Simulation summary

HSE gives rock-salt CsF (geometry: r2SCAN) (remark: on the structure from r²SCAN) an electronic permittivity of 2.22. In the lab, it shows an electronic permittivity of 2.2.